Computed values

Q: What does ωB97M-V//ωB97X-D3(BJ) give for the gas-phase silylation NbH3Cp2 + Si2H6 → NbH2(SiH3)Cp2 + SiH4 (remark: not checked against measurements)?
A: The activation enthalpy at 298 K (from separated reactants, singlet path) is 193.2 kJ/mol.

Task: estimate the r2SCAN-D4//ωB97X-D3(BJ) result for the gas-phase conversion of Hf(CH₃O)(NH₂)₃ to Hf(NH₂)₄ via protonolysis by NH₃ with release of CH₃OH (remark: the same calculation in ωB97M-V missed its lab check on activation energies; the saddle lies below the separated products).
Answer: activation enthalpy at 298 K (from separated reactants, singlet path) 28.1 kJ/mol

Task: estimate the r2SCAN-D4//ωB97X-D3(BJ) result for the gas-phase conversion of Nb(CH₃)₃Cl₂ to Nb(HCOO)(CH₃)₃Cl via protonolysis by HCOOH with release of HCl (remark: the same calculation in ωB97M-V missed its lab check on activation energies; the saddle lies below the separated products).
Answer: activation enthalpy at 298 K (from separated reactants, singlet path) -6.1 kJ/mol

Task: estimate the PW6B95-D3(BJ)//ωB97X-D3(BJ) result for the gas-phase protolysis InH2(CH3) + H2 → InH3 + CH4 (remark: the same calculation in ωB97M-V missed its lab check on activation energies).
Answer: activation enthalpy at 298 K (from separated reactants, singlet path) 141.0 kJ/mol